Relaxed structures from a DFT study of interstitial C at the C core of the basal 90° Shockley partial in SiC (P63mc)

They can include metastable forms and reference structures, such as a clean host or a free molecule. Learned potentials proposed many of the starting structures, and made any amorphous part.

The defect in the dipole's cell (C449Si448), relaxed in r2SCAN:
897
Lattice="19.5304 -20.1947 -1.4829 17.7455 20.1947 1.5496 0 0 12.3107" pbc="T T T"
Si 5.264 -2.274 -0.053
C 19.099 -17.973 -0.015
Si 20.901 -17.352 -0.007
C 20.987 -15.456 0.008
C 15.691 -15.423 -0.009
Si 17.467 -14.803 0.001
Si 22.782 -14.836 0.016
C 17.502 -12.908 0.017
C 22.82 -12.929 0.032
Si 15.74 -12.274 0.013
Si 21.047 -12.292 0.028
Si 26.392 -12.325 0.048
C 10.431 -10.407 0.016
C 15.738 -10.393 0.025
C 21.056 -10.395 0.039
Si 13.965 -9.773 0.022
Si 19.277 -9.763 0.036
Si 24.622 -9.755 0.049
C 8.647 -7.939 0.005
C 13.942 -7.891 0.033
C 19.254 -7.865 0.048
C 29.972 -7.828 0.049
Si 10.415 -7.338 0.021
Si 15.7 -7.256 0.042
C 10.401 -5.473 0.029
C 31.808 -5.318 0.029
Si 6.911 -4.864 -0.014
Si 12.137 -4.81 0.043
Si 28.179 -4.578 0.034
C 6.961 -3.003 -0.033
C 33.726 -2.813 0.003
C 28.168 -2.603 0
Si 10.297 -2.479 0.016
Si 31.961 -2.15 -0.018
C 26.402 -10.405 0.052
C 24.618 -7.837 0.06
Si 21.027 -7.234 0.057
Si 26.4 -7.183 0.063
C 15.646 -5.37 0.058
C 20.973 -5.342 0.073
C 26.384 -5.26 0.075
Si 17.396 -4.726 0.067
Si 22.742 -4.696 0.084
C 12.072 -2.902 0.06
C 17.279 -2.833 0.086
C 22.627 -2.801 0.112
Si 15.483 -2.214 0.084
Si 20.802 -2.188 0.101
Si 26.229 -2.077 0.125
C 15.253 -0.329 0.108
C 20.587 -0.304 0.119
Si 13.42 0.289 0.125
Si 18.784 0.324 0.101
Si 24.055 0.369 0.183
C 25.847 -0.221 0.293
C 9.349 -0.386 0.799
C 29.618 -0.194 1.303
C 7.99 -0.528 1.355
Si 31.407 0.387 1.429
Si 18.245 -17.334 1.525
C 18.331 -15.442 1.54
Si 14.836 -14.774 1.532
Si 20.116 -14.817 1.549
C 14.859 -12.89 1.549
Si 13.094 -12.266 1.547
Si 7.766 -7.343 1.542
C 7.775 -5.482 1.533
C 4.399 -2.89 1.499
C 30.993 -2.76 1.534
Si 7.796 -2.408 1.504
Si 2.675 -2.222 1.491
Si 34.657 -2.186 1.538
Si 29.206 -2.051 1.5
C 2.85 -0.326 1.478
C 34.863 -0.293 1.504
Si 4.642 0.287 1.47
Si 36.664 0.33 1.526
C 4.912 2.176 1.485
C 31.586 2.277 1.502
Si 6.752 2.774 1.493
Si 33.361 2.882 1.52
Si 28.17 3.024 1.523
C 6.817 4.675 1.517
C 28.183 4.873 1.538
Si 29.952 5.455 1.538
C 8.642 7.209 1.547
C 12.209 9.775 1.545
Si 10.431 10.435 1.54
Si 15.778 10.408 1.548
C 15.797 12.308 1.532
C 21.095 12.279 1.541
Si 17.58 12.93 1.532
Si 22.865 12.882 1.544
Si 12.24 12.974 1.528
C 17.634 14.821 1.517
C 22.892 14.752 1.531
Si 19.422 15.447 1.517
Si 14.093 15.484 1.509
C 19.532 17.342 1.499
Si 17.791 17.992 1.491
C 23.658 -15.475 1.559
C 20.156 -12.916 1.564
C 25.492 -12.949 1.585
Si 18.388 -12.285 1.559
Si 23.716 -12.302 1.577
C 13.089 -10.397 1.558
C 18.392 -10.395 1.571
C 23.728 -10.395 1.585
Si 11.314 -9.796 1.555
Si 16.617 -9.764 1.567
Si 21.946 -9.76 1.582
Si 27.293 -9.754 1.594
C 11.299 -7.929 1.559
C 16.591 -7.873 1.579
C 21.931 -7.855 1.594
C 27.296 -7.824 1.599
Si 13.053 -7.288 1.571
Si 18.356 -7.244 1.588
Si 23.71 -7.214 1.601
Si 29.079 -7.174 1.587
C 13.013 -5.408 1.585
C 18.299 -5.355 1.603
C 23.669 -5.314 1.618
C 29.09 -5.239 1.575
Si 9.53 -4.884 1.573
Si 14.751 -4.746 1.597
Si 20.059 -4.715 1.614
Si 30.921 -4.661 1.565
Si 25.448 -4.648 1.624
C 9.53 -3.009 1.595
C 14.636 -2.85 1.615
C 19.94 -2.822 1.634
Si 12.846 -2.255 1.629
Si 18.133 -2.2 1.625
C 17.929 -0.315 1.636
Si 16.115 0.312 1.634
C 10.504 2.091 1.629
C 15.952 2.204 1.614
C 21.26 2.23 1.627
C 26.435 2.392 1.631
Si 12.311 2.774 1.61
Si 17.715 2.839 1.614
Si 22.997 2.878 1.633
C 12.242 4.671 1.581
C 17.626 4.727 1.594
C 22.93 4.763 1.602
Si 8.628 5.274 1.552
Si 14.029 5.333 1.583
Si 19.39 5.367 1.595
Si 24.671 5.435 1.59
C 13.998 7.239 1.566
C 19.346 7.258 1.576
C 24.649 7.305 1.573
C 29.957 7.326 1.555
Si 12.208 7.862 1.558
Si 17.565 7.88 1.571
Si 22.875 7.897 1.575
Si 28.184 7.928 1.557
C 17.553 9.77 1.554
C 22.859 9.769 1.562
Si 21.089 10.396 1.556
Si 26.399 10.389 1.562
C 25.355 -2.748 1.661
Si 23.494 -2.158 1.656
C 12.507 -0.378 1.677
C 23.228 -0.279 1.707
Si 21.432 0.339 1.661
Si 26.628 0.546 1.875
Si 10.649 0.223 1.954
Si 28.832 0.551 2.806
Si 7.338 0.216 2.919
C 6.973 -2.995 3.046
Si 5.286 -2.262 3.033
C 5.517 -0.364 2.983
C 32.228 -0.262 2.984
Si 2.029 0.317 3.018
Si 34.026 0.349 3.036
C 7.653 2.107 3.024
C 2.229 2.209 3.021
C 29.01 2.398 3.041
Si 4.044 2.823 3.028
Si 30.769 2.946 3.047
C 16.879 17.36 3.035
C 19.099 -17.971 3.067
Si 20.901 -17.349 3.08
C 20.987 -15.454 3.09
C 15.691 -15.422 3.069
Si 17.466 -14.802 3.079
Si 22.782 -14.836 3.103
C 17.502 -12.907 3.094
C 22.82 -12.928 3.114
Si 15.74 -12.274 3.091
Si 21.047 -12.292 3.107
Si 26.392 -12.322 3.131
C 10.431 -10.408 3.092
C 15.738 -10.393 3.102
C 21.056 -10.395 3.117
C 26.401 -10.403 3.132
Si 13.965 -9.774 3.099
Si 19.277 -9.763 3.113
Si 24.622 -9.754 3.128
C 8.648 -7.945 3.083
C 13.942 -7.893 3.107
C 19.254 -7.865 3.125
C 24.617 -7.836 3.138
C 29.972 -7.827 3.127
Si 10.416 -7.343 3.097
Si 15.699 -7.256 3.118
Si 21.027 -7.234 3.134
Si 26.4 -7.182 3.141
C 10.402 -5.485 3.107
C 15.646 -5.371 3.132
C 20.973 -5.342 3.15
C 31.807 -5.318 3.107
Si 6.915 -4.861 3.068
Si 12.133 -4.808 3.132
Si 17.396 -4.727 3.142
Si 28.179 -4.578 3.112
C 33.725 -2.813 3.082
C 28.168 -2.603 3.077
Si 31.96 -2.15 3.061
C 13.254 2.171 3.15
C 34.204 2.24 3.059
Si 9.527 2.693 3.137
Si 15.033 2.82 3.146
C 9.528 4.622 3.109
C 14.945 4.71 3.126
C 20.287 4.739 3.138
C 25.552 4.835 3.13
C 30.815 4.82 3.073
Si 5.93 5.33 3.057
Si 11.324 5.295 3.115
Si 16.72 5.355 3.127
Si 22.04 5.384 3.136
Si 27.306 5.471 3.087
C 11.315 7.218 3.099
C 16.678 7.252 3.111
C 22.003 7.269 3.116
C 27.3 7.332 3.095
Si 9.534 7.861 3.087
Si 14.891 7.874 3.104
Si 20.226 7.884 3.113
Si 25.525 7.917 3.108
C 9.539 9.784 3.079
C 14.885 9.772 3.088
C 20.209 9.766 3.097
C 25.515 9.779 3.102
Si 13.107 10.416 3.082
Si 18.439 10.403 3.091
Si 23.74 10.389 3.099
C 13.125 12.327 3.069
C 18.453 12.296 3.075
C 23.74 12.262 3.086
Si 14.917 12.944 3.067
Si 20.228 12.914 3.076
C 14.968 14.839 3.052
C 20.274 14.8 3.062
Si 22.05 15.412 3.065
Si 16.769 15.463 3.053
C 26.384 -5.26 3.153
Si 22.742 -4.696 3.161
C 12.067 -2.921 3.162
C 17.279 -2.833 3.158
C 22.628 -2.801 3.189
Si 10.3 -2.386 3.204
Si 15.483 -2.217 3.156
Si 20.803 -2.188 3.175
Si 26.229 -2.077 3.203
C 15.251 -0.331 3.169
C 20.591 -0.304 3.191
Si 13.416 0.281 3.203
Si 18.79 0.324 3.17
C 18.621 2.216 3.154
C 23.874 2.261 3.179
Si 20.371 2.853 3.16
Si 25.576 2.973 3.168
Si 24.055 0.369 3.26
C 25.847 -0.22 3.37
C 9.854 -0.565 3.541
C 8.27 -0.554 4.261
C 29.616 -0.194 4.381
C 2.893 -0.323 4.549
Si 4.712 0.287 4.544
Si 31.405 0.387 4.507
Si 18.243 -17.333 4.604
C 23.665 -15.483 4.642
C 18.329 -15.441 4.618
Si 14.836 -14.774 4.61
Si 20.113 -14.815 4.628
C 14.86 -12.89 4.626
C 20.154 -12.915 4.642
Si 13.095 -12.267 4.624
Si 18.387 -12.284 4.637
C 13.09 -10.399 4.635
C 18.391 -10.394 4.648
Si 11.315 -9.799 4.632
Si 16.617 -9.764 4.645
C 11.301 -7.934 4.635
Si 7.764 -7.35 4.62
Si 13.055 -7.293 4.648
C 7.774 -5.496 4.609
Si 30.92 -4.661 4.643
C 4.412 -2.884 4.574
C 30.992 -2.76 4.612
Si 7.871 -2.388 4.555
Si 2.688 -2.218 4.57
Si 34.656 -2.186 4.617
Si 29.205 -2.051 4.578
C 34.862 -0.292 4.583
Si 36.664 0.332 4.609
C 4.93 2.179 4.563
C 31.585 2.277 4.579
Si 6.77 2.771 4.572
Si 33.36 2.883 4.598
Si 28.17 3.024 4.6
C 6.824 4.676 4.596
C 28.183 4.873 4.616
Si 8.63 5.289 4.636
Si 29.952 5.455 4.616
C 8.642 7.218 4.627
C 14 7.242 4.644
C 29.958 7.326 4.633
Si 12.211 7.866 4.636
Si 17.566 7.881 4.647
Si 28.184 7.927 4.634
C 12.21 9.778 4.622
C 17.553 9.771 4.631
C 22.859 9.767 4.639
Si 10.431 10.436 4.617
Si 15.778 10.408 4.624
Si 21.09 10.395 4.634
Si 26.399 10.386 4.64
C 15.797 12.309 4.609
C 21.096 12.28 4.618
Si 17.58 12.93 4.61
Si 22.866 12.883 4.622
Si 12.24 12.974 4.605
C 17.633 14.821 4.596
C 22.895 14.756 4.609
Si 19.421 15.447 4.599
Si 14.092 15.484 4.587
C 19.53 17.342 4.584
Si 17.789 17.992 4.574
C 17.973 19.888 4.556
C 25.496 -12.959 4.668
Si 23.719 -12.305 4.657
C 23.73 -10.397 4.664
Si 21.947 -9.761 4.66
Si 27.293 -9.751 4.672
C 16.591 -7.873 4.655
C 21.931 -7.855 4.671
C 27.296 -7.822 4.677
Si 18.356 -7.244 4.664
Si 23.71 -7.214 4.679
Si 29.079 -7.173 4.665
C 13.021 -5.42 4.661
C 18.3 -5.356 4.678
C 23.668 -5.314 4.695
C 29.09 -5.238 4.653
Si 9.534 -4.916 4.659
Si 14.757 -4.75 4.674
Si 20.06 -4.716 4.69
Si 25.448 -4.648 4.702
C 9.546 -3.09 4.702
C 14.66 -2.857 4.693
C 19.944 -2.823 4.709
C 25.355 -2.748 4.738
Si 12.877 -2.257 4.706
Si 18.139 -2.202 4.697
Si 23.494 -2.158 4.733
C 17.943 -0.316 4.701
Si 16.139 0.312 4.694
Si 21.431 0.338 4.737
C 10.525 2.09 4.694
C 15.96 2.205 4.682
C 21.26 2.23 4.705
C 26.434 2.392 4.709
Si 12.32 2.776 4.684
Si 17.72 2.841 4.686
Si 22.996 2.878 4.71
C 12.25 4.676 4.657
C 17.629 4.728 4.669
C 22.93 4.762 4.679
Si 14.033 5.336 4.66
Si 19.392 5.367 4.671
Si 24.671 5.434 4.667
C 19.347 7.259 4.654
C 24.649 7.305 4.65
Si 22.875 7.896 4.652
C 12.598 -0.371 4.769
C 23.228 -0.28 4.784
Si 10.716 0.188 4.933
Si 26.627 0.546 4.954
Si 7.502 0.209 5.917
Si 28.831 0.551 5.885
C 5.623 -0.366 6.033
C 19.099 -17.971 6.141
C 15.69 -15.422 6.147
Si 6.928 -4.849 6.137
C 7.003 -2.977 6.101
Si 5.32 -2.255 6.101
Si 31.959 -2.15 6.139
C 32.227 -0.262 6.061
Si 2.057 0.315 6.092
Si 34.024 0.35 6.113
C 7.709 2.101 6.082
C 2.243 2.208 6.1
C 34.201 2.24 6.137
C 29.01 2.398 6.119
Si 4.069 2.809 6.116
Si 30.769 2.946 6.125
Si 5.942 5.31 6.146
C 13.125 12.329 6.146
Si 14.917 12.944 6.145
C 14.968 14.839 6.13
C 20.279 14.802 6.14
Si 22.057 15.417 6.144
Si 16.769 15.463 6.132
C 16.878 17.36 6.115
Si 20.903 -17.351 6.152
C 20.986 -15.454 6.165
Si 17.465 -14.802 6.157
Si 22.783 -14.837 6.177
C 17.502 -12.907 6.172
C 22.819 -12.929 6.19
Si 15.74 -12.274 6.169
Si 21.046 -12.292 6.184
Si 26.395 -12.322 6.207
C 10.432 -10.409 6.17
C 15.739 -10.394 6.18
C 21.056 -10.395 6.195
C 26.403 -10.402 6.209
Si 13.966 -9.775 6.177
Si 19.277 -9.763 6.191
Si 24.623 -9.754 6.206
C 8.649 -7.947 6.162
C 13.943 -7.895 6.187
C 19.254 -7.865 6.202
C 24.618 -7.836 6.216
C 29.972 -7.827 6.205
Si 10.421 -7.353 6.178
Si 15.701 -7.258 6.195
Si 21.027 -7.235 6.211
Si 26.4 -7.182 6.218
C 10.415 -5.506 6.19
C 15.652 -5.375 6.209
C 20.973 -5.342 6.227
C 26.384 -5.259 6.231
C 31.807 -5.318 6.185
Si 12.145 -4.819 6.205
Si 17.402 -4.729 6.22
Si 22.742 -4.696 6.239
Si 28.178 -4.578 6.189
C 12.1 -2.939 6.231
C 17.296 -2.837 6.235
C 33.724 -2.813 6.159
C 28.168 -2.603 6.155
Si 15.508 -2.218 6.229
C 15.321 -0.331 6.234
Si 13.524 0.29 6.243
Si 18.789 0.323 6.247
C 13.288 2.182 6.215
C 18.619 2.216 6.231
Si 9.574 2.707 6.193
Si 15.051 2.83 6.217
Si 20.37 2.852 6.238
Si 25.575 2.973 6.245
C 9.543 4.636 6.18
C 14.957 4.719 6.201
C 20.287 4.739 6.215
C 25.552 4.835 6.208
C 30.815 4.82 6.15
Si 11.336 5.306 6.19
Si 16.727 5.36 6.204
Si 22.04 5.383 6.214
Si 27.306 5.471 6.165
C 11.32 7.226 6.176
C 16.682 7.256 6.188
C 22.003 7.269 6.194
C 27.3 7.332 6.172
Si 9.536 7.865 6.166
Si 14.895 7.878 6.18
Si 20.227 7.885 6.19
Si 25.525 7.916 6.186
C 9.54 9.787 6.157
C 14.886 9.775 6.165
C 20.21 9.767 6.175
C 25.514 9.777 6.18
Si 13.108 10.419 6.159
Si 18.44 10.404 6.168
Si 23.739 10.386 6.177
C 18.454 12.297 6.152
C 23.738 12.257 6.163
Si 20.23 12.916 6.154
C 22.627 -2.801 6.266
Si 10.338 -2.41 6.252
Si 20.803 -2.189 6.253
Si 26.228 -2.077 6.281
C 20.59 -0.305 6.269
Si 24.053 0.369 6.338
C 23.873 2.26 6.257
C 25.845 -0.221 6.449
C 9.957 -0.586 6.506
C 8.424 -0.565 7.268
C 29.616 -0.194 7.459
C 4.425 -2.889 7.638
Si 7.898 -2.369 7.61
Si 2.705 -2.215 7.638
C 2.924 -0.325 7.607
Si 4.804 0.258 7.643
Si 31.405 0.387 7.585
C 4.973 2.16 7.644
C 17.986 19.889 7.628
Si 18.244 -17.334 7.679
C 18.329 -15.442 7.695
Si 14.836 -14.775 7.688
Si 20.114 -14.816 7.704
C 25.497 -12.961 7.739
C 14.86 -12.891 7.705
C 20.154 -12.916 7.719
Si 13.096 -12.268 7.702
Si 18.387 -12.285 7.715
Si 23.72 -12.307 7.731
C 13.091 -10.4 7.714
C 18.392 -10.395 7.726
C 23.73 -10.397 7.741
Si 11.317 -9.802 7.711
Si 16.617 -9.764 7.723
Si 21.947 -9.761 7.737
Si 27.294 -9.752 7.749
C 11.305 -7.94 7.717
C 16.591 -7.874 7.734
C 21.931 -7.855 7.749
Si 7.765 -7.343 7.696
Si 13.058 -7.294 7.728
Si 18.357 -7.245 7.743
Si 29.079 -7.173 7.743
C 7.778 -5.487 7.684
C 13.027 -5.42 7.742
C 29.09 -5.238 7.731
Si 9.543 -4.912 7.728
Si 30.92 -4.661 7.721
C 30.992 -2.76 7.689
Si 34.658 -2.186 7.693
Si 29.205 -2.051 7.656
C 34.864 -0.292 7.657
Si 36.667 0.331 7.678
C 10.59 2.12 7.726
C 31.585 2.277 7.657
Si 6.836 2.696 7.663
Si 12.357 2.802 7.743
Si 33.359 2.883 7.676
Si 28.169 3.024 7.678
C 6.848 4.637 7.682
C 12.271 4.695 7.731
C 17.63 4.729 7.748
C 28.183 4.873 7.694
Si 8.642 5.286 7.71
Si 14.046 5.347 7.735
Si 19.392 5.368 7.75
Si 24.671 5.434 7.745
Si 29.952 5.455 7.694
C 8.644 7.218 7.704
C 14.007 7.25 7.721
C 19.348 7.259 7.732
C 24.649 7.304 7.728
C 29.958 7.325 7.711
Si 12.216 7.872 7.712
Si 17.568 7.883 7.725
Si 22.875 7.896 7.731
Si 28.184 7.927 7.712
C 12.212 9.782 7.7
C 17.554 9.772 7.71
C 22.859 9.767 7.718
Si 10.432 10.438 7.696
Si 15.779 10.41 7.703
Si 21.091 10.397 7.712
Si 26.399 10.384 7.719
C 15.798 12.31 7.687
C 21.098 12.282 7.696
Si 17.581 12.931 7.688
Si 22.869 12.887 7.698
Si 12.24 12.974 7.683
C 17.636 14.821 7.673
C 22.904 14.76 7.683
Si 19.425 15.449 7.676
Si 14.092 15.484 7.665
C 19.535 17.343 7.658
Si 17.796 17.994 7.65
C 27.297 -7.823 7.754
Si 23.71 -7.214 7.757
C 18.301 -5.357 7.758
C 23.668 -5.314 7.773
Si 14.765 -4.753 7.75
Si 20.061 -4.717 7.769
Si 25.447 -4.648 7.78
C 9.564 -3.091 7.756
C 14.683 -2.862 7.767
C 19.946 -2.823 7.789
C 25.354 -2.748 7.816
Si 12.912 -2.257 7.761
Si 18.143 -2.203 7.779
Si 23.492 -2.159 7.812
C 12.74 -0.367 7.775
C 17.949 -0.317 7.788
Si 10.947 0.223 7.795
Si 16.149 0.313 7.78
Si 21.428 0.338 7.817
C 15.961 2.206 7.764
C 21.258 2.229 7.783
C 26.434 2.392 7.787
Si 17.721 2.841 7.767
Si 22.995 2.877 7.789
C 22.929 4.762 7.757
C 23.225 -0.28 7.863
Si 26.626 0.546 8.031
Si 28.831 0.551 8.963
C 32.228 -0.262 9.138
Si 8.284 0.143 9.121
Si 2.057 0.309 9.145
C 19.101 -17.973 9.216
Si 20.904 -17.354 9.222
C 20.987 -15.457 9.24
C 15.691 -15.423 9.224
Si 17.466 -14.802 9.234
Si 22.783 -14.839 9.247
Si 15.74 -12.274 9.246
C 10.432 -10.408 9.249
C 8.649 -7.943 9.238
Si 6.932 -4.829 9.209
C 7.011 -2.944 9.176
C 33.725 -2.813 9.236
C 28.168 -2.603 9.233
Si 5.307 -2.234 9.176
Si 31.96 -2.15 9.216
C 5.562 -0.416 9.157
C 10.176 -0.446 9.241
Si 34.026 0.349 9.189
C 7.846 2.059 9.187
C 2.244 2.205 9.166
C 34.202 2.24 9.214
C 29.01 2.398 9.197
Si 9.633 2.738 9.25
Si 4.072 2.806 9.17
Si 30.768 2.946 9.203
C 4.136 4.71 9.193
C 30.815 4.82 9.229
Si 5.945 5.308 9.206
Si 27.306 5.471 9.243
Si 9.539 7.863 9.243
C 9.541 9.786 9.235
C 14.886 9.776 9.244
Si 13.108 10.418 9.238
Si 18.44 10.404 9.247
C 13.125 12.329 9.225
C 18.455 12.298 9.23
C 23.74 12.261 9.241
Si 14.917 12.944 9.223
Si 20.232 12.917 9.231
C 14.968 14.839 9.207
C 20.282 14.802 9.216
Si 22.062 15.423 9.214
Si 16.77 15.463 9.208
C 16.88 17.359 9.189
C 17.502 -12.908 9.25
C 22.819 -12.93 9.265
Si 21.047 -12.293 9.261
Si 26.395 -12.326 9.28
C 15.739 -10.394 9.259
C 21.056 -10.395 9.272
C 26.403 -10.405 9.285
Si 13.966 -9.775 9.256
Si 19.277 -9.763 9.269
Si 24.623 -9.756 9.282
C 13.944 -7.894 9.267
C 19.254 -7.865 9.281
C 24.618 -7.836 9.293
C 29.972 -7.827 9.283
Si 10.422 -7.352 9.254
Si 15.701 -7.258 9.275
Si 21.027 -7.235 9.29
Si 26.4 -7.182 9.296
C 10.418 -5.503 9.262
C 15.652 -5.374 9.29
C 20.973 -5.342 9.306
C 26.384 -5.26 9.309
C 31.808 -5.318 9.263
Si 12.142 -4.803 9.274
Si 17.402 -4.729 9.3
Si 22.742 -4.696 9.318
Si 28.178 -4.578 9.267
C 12.096 -2.916 9.292
C 17.295 -2.836 9.317
C 22.627 -2.801 9.346
Si 10.341 -2.327 9.253
Si 15.507 -2.219 9.311
Si 20.802 -2.189 9.334
C 15.311 -0.332 9.328
Si 13.514 0.289 9.326
Si 18.785 0.323 9.334
C 13.279 2.181 9.302
C 18.618 2.216 9.313
C 23.873 2.26 9.334
Si 15.048 2.828 9.301
Si 20.369 2.852 9.317
Si 25.575 2.973 9.323
C 9.572 4.652 9.252
C 14.956 4.718 9.281
C 20.286 4.738 9.294
C 25.552 4.835 9.286
Si 11.351 5.318 9.264
Si 16.727 5.359 9.283
Si 22.04 5.383 9.292
C 11.327 7.232 9.253
C 16.682 7.255 9.266
C 22.003 7.269 9.273
C 27.3 7.332 9.25
Si 14.896 7.88 9.259
Si 20.227 7.885 9.269
Si 25.525 7.917 9.264
C 20.21 9.768 9.253
C 25.514 9.777 9.259
Si 23.74 10.389 9.254
Si 26.228 -2.077 9.359
C 20.587 -0.305 9.352
Si 24.053 0.369 9.416
C 25.845 -0.221 9.526
C 29.617 -0.194 10.537
Si 4.702 0.258 10.627
C 4.408 -2.899 10.719
Si 7.825 -2.402 10.748
Si 2.688 -2.219 10.713
Si 29.206 -2.051 10.733
C 2.868 -0.328 10.691
C 34.866 -0.293 10.733
Si 10.869 0.236 10.727
Si 31.407 0.387 10.663
C 4.95 2.16 10.699
C 31.585 2.277 10.735
Si 6.815 2.714 10.696
C 6.841 4.644 10.736
C 17.636 14.821 10.75
Si 19.426 15.448 10.749
Si 14.093 15.484 10.742
C 19.537 17.341 10.727
Si 17.797 17.993 10.722
C 17.985 19.888 10.696
Si 18.245 -17.335 10.755
C 23.663 -15.483 10.785
C 18.331 -15.443 10.772
Si 14.836 -14.774 10.765
Si 20.115 -14.818 10.78
C 25.495 -12.959 10.812
C 14.859 -12.89 10.782
C 20.155 -12.917 10.796
Si 13.095 -12.267 10.78
Si 18.387 -12.285 10.792
Si 23.718 -12.306 10.807
C 13.09 -10.398 10.792
C 18.392 -10.395 10.804
C 23.73 -10.397 10.818
Si 11.315 -9.797 10.791
Si 16.617 -9.764 10.801
Si 21.947 -9.761 10.815
Si 27.293 -9.754 10.826
C 11.302 -7.932 10.797
C 16.591 -7.873 10.813
C 21.931 -7.855 10.827
C 27.297 -7.824 10.832
Si 7.765 -7.34 10.771
Si 13.055 -7.289 10.805
Si 18.357 -7.244 10.822
Si 23.71 -7.215 10.834
Si 29.079 -7.174 10.82
C 7.775 -5.479 10.761
C 13.02 -5.41 10.817
C 18.3 -5.355 10.838
C 29.09 -5.238 10.808
Si 9.537 -4.903 10.779
Si 14.76 -4.749 10.829
Si 20.06 -4.716 10.848
Si 30.92 -4.661 10.798
C 9.54 -3.055 10.774
C 14.664 -2.856 10.847
C 30.993 -2.76 10.767
Si 12.889 -2.253 10.831
Si 34.659 -2.186 10.769
Si 36.669 0.329 10.752
C 10.566 2.114 10.824
C 15.953 2.205 10.85
Si 12.344 2.796 10.838
Si 17.716 2.84 10.848
Si 33.36 2.883 10.753
Si 28.17 3.024 10.756
C 12.262 4.688 10.813
C 17.627 4.728 10.828
C 22.929 4.762 10.835
C 28.183 4.873 10.771
Si 8.641 5.274 10.78
Si 14.041 5.342 10.816
Si 19.391 5.367 10.828
Si 24.671 5.434 10.823
Si 29.952 5.455 10.772
C 8.645 7.21 10.781
C 14.004 7.246 10.8
C 19.347 7.258 10.81
C 24.649 7.305 10.807
C 29.958 7.325 10.789
Si 12.213 7.868 10.793
Si 17.567 7.882 10.804
Si 22.875 7.897 10.808
Si 28.184 7.928 10.791
C 12.211 9.779 10.78
C 17.553 9.771 10.788
C 22.86 9.769 10.795
Si 10.432 10.436 10.774
Si 15.779 10.409 10.781
Si 21.092 10.399 10.789
Si 26.399 10.387 10.796
C 15.797 12.309 10.765
C 21.1 12.284 10.774
Si 17.581 12.931 10.765
Si 22.872 12.893 10.775
Si 12.24 12.974 10.761
C 22.908 14.769 10.76
C 23.668 -5.314 10.851
Si 25.448 -4.648 10.858
C 19.942 -2.822 10.869
C 25.355 -2.748 10.894
Si 18.136 -2.201 10.862
Si 23.493 -2.158 10.89
C 8.182 -0.58 10.91
C 12.655 -0.371 10.88
C 17.935 -0.316 10.875
C 23.226 -0.28 10.941
Si 16.126 0.312 10.875
Si 21.429 0.338 10.896
C 21.259 2.23 10.861
C 26.434 2.392 10.864
Si 22.996 2.878 10.866
Si 26.627 0.546 11.108
C 9.49 -0.5 11.747
Si 28.832 0.551 12.04
C 5.407 -0.378 12.228
C 32.23 -0.263 12.216
Si 7.152 0.217 12.2
Si 2.034 0.312 12.23
C 2.237 2.205 12.244
Si 4.059 2.81 12.239
Si 34.028 0.349 12.267
C 7.638 2.083 12.275
C 34.204 2.239 12.291
C 29.01 2.398 12.274
Si 9.539 2.653 12.344
Si 30.769 2.946 12.28
C 9.533 4.599 12.334
C 30.815 4.82 12.306
Si 5.939 5.313 12.275
Si 11.326 5.291 12.344
Si 27.306 5.471 12.32
C 11.316 7.215 12.331
C 16.679 7.253 12.344
C 27.3 7.332 12.328
Si 9.535 7.859 12.32
Si 14.893 7.876 12.338
Si 20.226 7.885 12.346
Si 25.525 7.918 12.341
C 9.54 9.783 12.312
C 14.885 9.773 12.323
C 20.21 9.767 12.33
C 25.514 9.779 12.336
Si 13.107 10.417 12.316
Si 18.44 10.403 12.324
Si 23.74 10.39 12.331
C 13.125 12.328 12.302
C 18.454 12.296 12.307
C 23.74 12.264 12.318
Si 14.917 12.944 12.301
Si 20.229 12.915 12.309
C 14.969 14.839 12.285
C 20.277 14.799 12.293
Si 22.055 15.415 12.293
Si 16.77 15.463 12.284
C 16.881 17.36 12.265
C 13.257 2.177 12.392
C 18.618 2.216 12.391
C 23.874 2.261 12.412
Si 15.036 2.822 12.384
Si 20.369 2.853 12.395
Si 25.576 2.973 12.401
C 14.948 4.712 12.361
C 20.286 4.738 12.372
C 25.552 4.835 12.363
Si 16.722 5.356 12.362
Si 22.04 5.384 12.37
C 22.003 7.269 12.35
C 17.974 19.887 13.782
